WLu₂O₆ (space group P2/c), oxygen-site fluorine (F_O), on the 4g position, fractional coordinates 0.01, 0.14, 0.89
functional: r2SCAN with HSE06 band edges
remark: further charges may be stable
(+/0) thermodynamic transition level above the valence band edge: 3.56 eV
(+/0) thermodynamic transition level below the conduction band edge: 1.16 eV

InAg₂BS₄ (space group I4̄), hydrogen in an interstitial position (Hᵢ)
functional: HSE06
(+/-) thermodynamic transition level above the valence band edge: 1.44 eV
(+/-) thermodynamic transition level below the conduction band edge: 0.70 eV

Dy3AgGeS7 (space group P63), Ge on Dy's site
functional: r2SCAN with HSE06 band edges
remark: further charges may be stable; 4f levels left out
(0/-) thermodynamic transition level above the valence band edge: 0.69 eV
(0/-) thermodynamic transition level below the conduction band edge: 2.23 eV

stannite copper cadmium tin sulfide, copper vacancy (V_Cu)
functional: r2SCAN with HSE06 band edges
(0/-) thermodynamic transition level above the valence band edge: 0.06 eV
(0/-) thermodynamic transition level below the conduction band edge: 1.00 eV